DFT results

Crystal, Space group, Case, Theory, Remark, Result
3C-carborundum, -, "erbium incorporated on the silicon sublattice, uncharged, spin moment 1 μ_B per defect, 1e20 defects per cm³", r2SCAN + T-matrix and Boltzmann transport, this method missed its lab check; leaves out scattering by the defect's spin or reorientation, mean inverse phonon lifetime at 2 THz from the defect mass difference alone 2.4 ns⁻¹; mean inverse phonon lifetime at 3 THz from the defect mass difference alone 26 ns⁻¹; mean inverse phonon lifetime at 4 THz from the defect mass difference alone 380 ns⁻¹; mean inverse phonon lifetime at 6 THz from the defect mass difference alone 160 ns⁻¹; mean inverse phonon lifetime at 8 THz from the defect mass difference alone 68 ns⁻¹; mean inverse phonon lifetime at 12 THz from the defect mass difference alone 62 ns⁻¹
B4 zinc monoxide, -, "barium incorporated on the zinc sublattice, with 1 × 10²⁰ cm⁻³ of charge-neutral defects", r2SCAN + T-matrix and Boltzmann transport, this method missed its lab check; the longest shear waves are probably too slow, mean inverse phonon lifetime at 0.5 THz from the defect mass difference alone 0.016 ns⁻¹; mean inverse phonon lifetime at 1 THz from the defect mass difference alone 0.28 ns⁻¹
zinc blende Ge0.5Si0.5, #216, "sodium incorporated on the silicon sublattice, ordered model, charge q = 0, spin moment 1 μ_B per defect, n_def = 1×10²⁰ cm⁻³", HSE06 (partly with r2SCAN force constants) + T-matrix and Boltzmann transport, "the same calculation in r2SCAN missed its lab check; leaves out scattering by the defect's spin or reorientation; the change in the bonds probably reaches beyond the atoms calculated; rough, as its spin state depends on the k-points; the real, disordered material conducts heat much less well; rough, as an atom is too loosely held to be harmonic", mean inverse phonon lifetime at 0.5 THz from the defect mass difference alone 4.6e-05 ns⁻¹; mean inverse phonon lifetime at 1 THz from the defect mass difference alone 0.00077 ns⁻¹; mean inverse phonon lifetime at 1.5 THz from the defect mass difference alone 0.0043 ns⁻¹; mean inverse phonon lifetime at 2 THz from the defect mass difference alone 0.017 ns⁻¹; mean inverse phonon lifetime at 3 THz from the defect mass difference alone 0.21 ns⁻¹; mean inverse phonon lifetime at 4 THz from the defect mass difference alone 0.27 ns⁻¹
monoclinic ZrO2, P21/c, "As on O's site, threefold O site, charge +5, As relaxed off the site, like an interstitial beside a vacancy, no free-carrier scattering, 1e20 defects/cm³", HSE06 (partly with r2SCAN force constants) + T-matrix and Boltzmann transport, the same calculation in r2SCAN missed its lab check on dopants that give free carriers; the host's anharmonic force constants fit less well than usual, mean inverse phonon lifetime at 1.5 THz from the defect mass difference alone 0.32 ns⁻¹; mean inverse phonon lifetime at 2 THz from the defect mass difference alone 1.7 ns⁻¹; mean inverse phonon lifetime at 3 THz from the defect mass difference alone 50 ns⁻¹; mean inverse phonon lifetime at 4 THz from the defect mass difference alone 33 ns⁻¹; mean inverse phonon lifetime at 6 THz from the defect mass difference alone 38 ns⁻¹; mean inverse phonon lifetime at 8 THz from the defect mass difference alone 29 ns⁻¹
α-germanium, -, "chromium at a substitutional site, charge q = 0, 2S = 2, n_def = 1×10²⁰ cm⁻³", r2SCAN + T-matrix and Boltzmann transport, this method missed its lab check; leaves out scattering by the defect's spin or reorientation, mean inverse phonon lifetime at 0.5 THz from the defect mass difference alone 0.00087 ns⁻¹; mean inverse phonon lifetime at 1 THz from the defect mass difference alone 0.015 ns⁻¹; mean inverse phonon lifetime at 1.5 THz from the defect mass difference alone 0.10 ns⁻¹; mean inverse phonon lifetime at 2 THz from the defect mass difference alone 0.73 ns⁻¹; mean inverse phonon lifetime at 3 THz from the defect mass difference alone 3.2 ns⁻¹; mean inverse phonon lifetime at 4 THz from the defect mass difference alone 2.0 ns⁻¹
bixbyite diindium trioxide, -, "iron incorporated on the indium sublattice, In site of S6 symmetry, q = +1, 4 unpaired e⁻, no free-carrier scattering, n_d = 1×10²⁰ cm⁻³", PBEsol (partly with r2SCAN force constants) + T-matrix and Boltzmann transport, the same calculation in r2SCAN missed its lab check on dopants that give free carriers; leaves out scattering by the defect's spin or reorientation; the change in the bonds probably reaches beyond the atoms calculated, mean inverse phonon lifetime at 0.5 THz from the defect mass difference alone 0.0044 ns⁻¹; mean inverse phonon lifetime at 1 THz from the defect mass difference alone 0.069 ns⁻¹; mean inverse phonon lifetime at 1.5 THz from the defect mass difference alone 0.35 ns⁻¹; mean inverse phonon lifetime at 2 THz from the defect mass difference alone 1.2 ns⁻¹; mean inverse phonon lifetime at 3 THz from the defect mass difference alone 11 ns⁻¹; mean inverse phonon lifetime at 4 THz from the defect mass difference alone 24 ns⁻¹
monoclinic gallium sesquioxide, -, "lead incorporated on the gallium sublattice, octahedral Ga site, +1 charge state, free-carrier scattering neglected, defect concentration 1×10²⁰ cm⁻³", PBEsol (partly with r2SCAN force constants) + T-matrix and Boltzmann transport, the same calculation in r2SCAN missed its lab check on dopants that give free carriers; the longest shear waves are probably too slow, mean inverse phonon lifetime at 1 THz from the defect mass difference alone 0.45 ns⁻¹
aluminium antimonide (AlSb), #216, "phosphorus incorporated on the aluminum sublattice, charge state +1, 1 unpaired electron, free-carrier scattering neglected, defect concentration 1 × 10²⁰ cm⁻³", PBEsol (partly with r2SCAN force constants) + T-matrix and Boltzmann transport, "the same calculation in r2SCAN missed its lab check on dopants that give free carriers; leaves out scattering by the defect's spin or reorientation; from a small supercell, whose images affect the defect strongly", mean inverse phonon lifetime at 0.5 THz from the defect mass difference alone 9.1e-05 ns⁻¹; mean inverse phonon lifetime at 1 THz from the defect mass difference alone 0.0021 ns⁻¹; mean inverse phonon lifetime at 1.5 THz from the defect mass difference alone 0.032 ns⁻¹; mean inverse phonon lifetime at 2 THz from the defect mass difference alone 0.11 ns⁻¹; mean inverse phonon lifetime at 3 THz from the defect mass difference alone 0.038 ns⁻¹
α-aluminum(III) oxide, -, "carbon incorporated on the oxygen sublattice, charge q = 0, 2S = 2, n_def = 1×10²⁰ cm⁻³", HSE06 (partly with r2SCAN force constants) + T-matrix and Boltzmann transport, the same calculation in r2SCAN missed its lab check; leaves out scattering by the defect's spin or reorientation, mean inverse phonon lifetime at 2 THz from the defect mass difference alone 0.0015 ns⁻¹; mean inverse phonon lifetime at 3 THz from the defect mass difference alone 0.0075 ns⁻¹; mean inverse phonon lifetime at 4 THz from the defect mass difference alone 0.023 ns⁻¹; mean inverse phonon lifetime at 6 THz from the defect mass difference alone 0.12 ns⁻¹; mean inverse phonon lifetime at 8 THz from the defect mass difference alone 0.26 ns⁻¹; mean inverse phonon lifetime at 12 THz from the defect mass difference alone 5.7 ns⁻¹
cubic zinc telluride, -, "antimony incorporated on the tellurium sublattice, charge -1, defect conc. 1E20 cm-3, w/o free-carrier scattering", r2SCAN + T-matrix and Boltzmann transport, this method missed its lab check on dopants that give free carriers; the change in the bonds probably reaches beyond the atoms calculated, mean inverse phonon lifetime at 0.5 THz from the defect mass difference alone 0.00019 ns⁻¹; mean inverse phonon lifetime at 1 THz from the defect mass difference alone 0.0046 ns⁻¹; mean inverse phonon lifetime at 1.5 THz from the defect mass difference alone 0.053 ns⁻¹; mean inverse phonon lifetime at 2 THz from the defect mass difference alone 0.074 ns⁻¹
C, Fd-3m, "Cr on C's site, charge -1, 1 unpaired electron, no free-carrier scattering, 1e20 defects/cm³", HSE06 (partly with r2SCAN force constants) + T-matrix and Boltzmann transport, "the same calculation in r2SCAN missed its lab check on dopants that give free carriers; leaves out scattering by the defect's spin or reorientation; rough, as its electronic state depends on the k-points", mean inverse phonon lifetime at 4 THz from the defect mass difference alone 0.55 ns⁻¹; mean inverse phonon lifetime at 6 THz from the defect mass difference alone 3.9 ns⁻¹; mean inverse phonon lifetime at 8 THz from the defect mass difference alone 22 ns⁻¹; mean inverse phonon lifetime at 12 THz from the defect mass difference alone 350 ns⁻¹; mean inverse phonon lifetime at 16 THz from the defect mass difference alone 100 ns⁻¹; mean inverse phonon lifetime at 24 THz from the defect mass difference alone 73 ns⁻¹
IGZO (ZnInGaO4), #160, "nitrogen incorporated on the oxygen sublattice, ordered model, neutral defect with 1 unpaired electron, O site with 3 Ga and 1 Zn nearest neighbors, defect density 1e20 cm⁻³", r2SCAN + T-matrix and Boltzmann transport, "this method missed its lab check; leaves out scattering by the defect's spin or reorientation; the real, disordered material conducts heat much less well", mean inverse phonon lifetime at 1.5 THz from the defect mass difference alone 0.00040 ns⁻¹
β-trisilicon tetranitride, -, "arsenic incorporated on the silicon sublattice, 1E20 defects/cm3 of charge -3, As shifted off its lattice site (interstitial-like, adjacent vacancy), phonon scattering by carriers not included", r2SCAN + T-matrix and Boltzmann transport, this method missed its lab check on dopants that give free carriers; this method makes the pure crystal's conductivity far too high, mean inverse phonon lifetime at 2 THz from the defect mass difference alone 0.41 ns⁻¹; mean inverse phonon lifetime at 3 THz from the defect mass difference alone 3.3 ns⁻¹; mean inverse phonon lifetime at 4 THz from the defect mass difference alone 10 ns⁻¹; mean inverse phonon lifetime at 6 THz from the defect mass difference alone 95 ns⁻¹; mean inverse phonon lifetime at 8 THz from the defect mass difference alone 79 ns⁻¹; mean inverse phonon lifetime at 12 THz from the defect mass difference alone 52 ns⁻¹